1. Mo2Si2Te7 (C2): r²SCAN+rVV10 volume 30 Å³ per atom
2. Pd2Ag3 (Immm, #71): r²SCAN+rVV10 volume 16 Å³ per atom
3. BiInF8 (C2/m, #12): HSE06+D3 volume 18 Å³ per atom
4. HgZn34PtTe36 (Cm, #8): r²SCAN+rVV10 volume 28 Å³ per atom
5. Zn4Ga7O4N7HF (Pmn21): HSE06+D3 volume 11 Å³ per atom
6. Cs3Ca2F7 (I4/mmm, #139): r²SCAN+rVV10 volume 20 Å³ per atom
7. RbKHf4Sb4ON (P2/m, #10): r2SCAN volume 24 Å³ per atom
8. Cu2ZnSiSe2S2 (P-4c2): r²SCANh volume 19 Å³ per atom